DFT results

The (100) surface of SrPdP [I41md] (10.5 Å film) was studied in r2SCAN meta-GGA, where its workfunction equals 3.2 eV. Within DFT-LDA, CuFe2S3(010) surface [Pnma] (14.4-Å-thick slab) is found to have a workfunction of 5.1 eV. Within HSE12s, a (11-20) film of LaFe2Si (about 8 Å thick (on the ordered crystal's own axes), with Ni for the outermost Fe) (remark: doubtful) is found to have a workfunction of 3.4 eV. Within optB88-vdW, Ag2Au6Zn3(100) surface [C2/m] (9.2-Å-thick slab) is found to have a workfunction of 4.9 eV. CaGeZn(11-20) surface [P6_3/mmc] (6.4-Å-thick slab) was studied in vdW-DF3-opt1, where its workfunction equals 4.2 eV. The (11-20) surface of Nb4AlSiC2 [P-6m2] (4.7 Å film) was studied in DFT (PBEsol), where its workfunction equals 3.9 eV. AuCoCu4Sn6(100) surface [C2/m] (6.2-Å-thick slab) was studied in DFT (PBEsol), where its workfunction equals 4.4 eV. The (001) surface of BaY3Ru [Pmma] (19.9 Å film) was studied in r2SCAN meta-GGA, where its workfunction equals 2.8 eV. Within DFT (PBEsol), GaIn2La3(10-10) surface [P-3m1] (14.1-Å-thick slab) is found to have a workfunction of 3.1 eV. NbSnTi2(110) surface [Ama2] (10.7-Å-thick slab) was studied in r2SCAN meta-GGA, where its workfunction equals 3.9 eV. Within DFT (PBEsol), NbO4V(010) surface [Cmm2] (10.0-Å-thick slab) is found to have a workfunction of 4.8 eV. A 2D form of CoSTe [P3m1] (4-layer-thick film) was studied in rMS-RPBEl (remark: doubtful), where its workfunction equals 4.5 eV. AgAuIn(110) surface [I4mm] (15.2-Å-thick slab) was studied in DFT (PBEsol) (remark: doubtful), where its workfunction equals 4.5 eV. Within DFT-LDA, Au8Ir(110) surface [I4/mmm] (18.2-Å-thick slab) is found to have a workfunction of 5.1 eV. Within BEEF-vdW, Mg3RuSc4(110) surface [P4/mmm] (6.8-Å-thick slab) is found to have a workfunction of 3.6 eV. Within optB88-vdW, N2TiZr2(001) surface [C2/m] (11.3-Å-thick slab) (remark: doubtful: the pseudopotential, basis or grid may have caused an error) is found to have a workfunction of 3.1 eV. P_Se in a sheet of Se2Ti (substitution level 1/24) was studied in r2SCAN meta-GGA, where its workfunction equals 5.8 eV. Within r2SCAN+D3(BJ), neutral Sb_Te (site 1 of 5) in a sheet of ordered BiSbS0.5Te2.5 (20-atom supercell) (remark: doubtful) is found to have a workfunction of 5.2 eV. Mo2NbW(010) surface [Immm] (9.0-Å-thick slab) was studied in r2SCAN+rVV10, where its workfunction equals 4.7 eV. A film with its surfaces parallel to the (10-11) planes of Co2Ni2Pt (~9 Å thick, indexed on the ordered crystal's axes) was studied in DFT (PBEsol), where its workfunction equals 4.9 eV. Al2Ti(010) surface [Pmmn] (9.4-Å-thick slab) was studied in DFT-LDA, where its workfunction equals 3.8 eV. Within DFT (PBEsol), Sb_Zr (next to 6 Te) in a sheet of ordered ZrSe0.5Te1.5 (substitution level 1/12) is found to have a workfunction of 5.0 eV. Ca4S3(10-11) surface [R-3m] (10.2-Å-thick slab) was studied in r2SCAN meta-GGA, where its workfunction equals 3.8 eV. Within HISS, LaP2Rh2(100) surface [P4/nmm] (12.5-Å-thick slab) is found to have a workfunction of 4.0 eV.